{"compound": "AuCuSn2", "space_group": "P3m1", "system": "+2% strain along the [0001] axis, no transverse cell relaxation", "method": "PBEsol", "average DOS within approximately ±0.4 eV of the Fermi level [states/eV per atom]": 0.337}
{"compound": "ZrSe2", "space_group": "Fm-3m", "method": "WC", "average vF [10⁵ m/s]": 3.577}
{"compound": "ordered W0.75Mo0.25O3", "space_group": "I4mm", "system": "+2% uniaxial deformation along [110]", "method": "LDA", "uniaxial tensile stress (negative in compression) [GPa]": 4.363}
{"compound": "ordered Mg0.75Cd0.25O", "space_group": "Pm-3m", "system": "biaxially strained by -1.5% in the (111) plane, cell otherwise fixed", "method": "PBE", "E(ε) − E(0) [meV/atom]": 5.853, "mean in-plane stress σ∥ (positive = tensile) [GPa]": -5.640}
{"compound": "geikielite (MgTiO3)", "method": "TASK", "calculated energy gap [eV]": 4.45, "experiment": "band gap 3.7 eV (geikielite)"}
{"compound": "Pd2ZnBi", "space_group": "Fm-3m", "system": "lattice parameters set to Pd2AgBi values", "method": "PBE", "wavenumber of the lowest-lying optical phonon at the Brillouin zone centre (negative if imaginary) [1/cm]": 89.50}
{"compound": "tetragonal PbTiO3", "space_group": "P4mm", "system": "-2.25% uniaxial deformation along [001]", "method": "PBE", "remark": "without LO-TO splitting", "top zone-centre optical mode [1/cm]": 740, "experiment": "unstrained PbTiO3 (tetragonal, P4mm): highest zone-centre phonon 794 cm⁻¹ (single crystal, A1(LO3) mode, Raman)"}
{"compound": "ordered Ge0.375Si0.625", "space_group": "Cm", "system": "P = 2 GPa", "method": "r²SCAN", "calculated energy gap [eV]": 0.52}